First-principles data

non-crystalline InGaZnO4 formed by cooling at 3 kelvin per picosecond, O atom (bonded to 2 Ga and 1 Zn; 3.64 Å from the defect) at an O vacancy holding one H (charge +1; as H on metal; the missing O was bonded to 1 In, 1 Ga and 1 Zn; nearest metals Zn at 1.8 Å, In at 2.0 Å, Ga at 2.5 Å, Ga at 3.3 Å and In at 3.7 Å) / r2SCAN (remark: such values missed their lab check; a learned potential made the glass) / quadrupole coupling C_Q of ¹⁷O: 5.09 MHz / field-gradient asymmetry η: 0.64
amorphous In-Zn oxide (In:Zn = 1:1), O atom (bonded to 3 In and 1 Zn; 3.72 Å from the defect) at interstitial H (charge -1; as H on metal; nearest metals Zn at 1.7 Å, Zn at 1.7 Å, Zn at 2.1 Å, In at 3.4 Å and Zn at 3.5 Å) / LAK on r2SCAN geometries (remark: such values missed their lab check; a learned potential made the glass; usually not the lowest form at this charge; includes a lasting rearrangement of the glass; the sign means little, as η is near 1) / quadrupole coupling C_Q of ¹⁷O: 2.19 MHz